Calculated properties

a-Al2O3 surface at a coverage of 7.2 F nm⁻², etch step *AlF2 + *O + HF(g) + H2O(g) → *AlF2-F + *O-H + H2O(g), where F is shared with Al (HF splitting its H-F bond over AlF2 and O, with H2O as the proton's relay), initial bond lengths of the site's one Al: Al–F 1.65 and 1.72 Å, Al–O 1.79 and 1.82 Å, 1.11 nm² surface cell; rev-vdW-DF2//r2SCAN+rVV10 (remark: not checked against measurements; a better way to the gas may need less; one patch of a glass that a learned potential made; one site of one small amorphous model; other bonds change too; the surface is metastable, as it has a lower form); desorption energy of the gas-phase product: 0.97 eV
clean hexagonal La2O3(0001) surface, reaction La(acnac)* + Hacnac(g) → La(acnac)2* + H* (on O) (acnac = 4-iminopent-2-en-2-olate) at a top La atom (originally bonded to 6 O), 1.20 nm² supercell; HSE06-D3(BJ)//r2SCAN+rVV10 (remark: not checked against measurements; crowded by its periodic images); reaction energy ΔE for taking up the ligand: -1.98 eV